Computed values

Task: estimate the rev-vdW-DF2 result for the band of the C-H stretch of CH3 bonded to N (one mode per cell) at the reacting site after the step Hf-O-H* + Hf(NMe2)4 → Hf-O-Hf(NMe2)3* + HNMe2 (earlier: HfCl4 binds at O-H and loses Cl as HCl, then H2O replaces the grafted group's Cl with OH, releasing HCl (three times)) on hydroxylated α-cristobalite SiO$_{2}$(101) (single silanols, 4.9 OH/nm²) (1.6 nm² supercell) (remark: not checked against measurements; the product may have lower forms).
Answer: infrared intensity per cell for polarization perpendicular to the surface 18 km/mol